Calculated properties

ScSe2 [Pma2], on the lattice of LaSe2 by r²SCAN -> mean distance to the nearest neighbour 2.649 Å, mean distance from the Sc site to its 9 nearest neighbours 3.220 Å